DFT results

gaseous WI, name: tungsten monoiodide / ωB97X-D3(BJ) / Hirshfeld charge on W: 0.18 e / Hirshfeld charge on I: -0.18 e / Hirshfeld spin population ρ_spin(W): 4.82 / Hirshfeld spin population ρ_spin(I): 0.18